Within vdW-DF3-opt1, a (100)-oriented surface of ordered Si0.5Sn0.5 (space group C2, monoclinic) (8.5 Å film, hydrogen-capped) is found to have an electron affinity χ of 3.46 eV.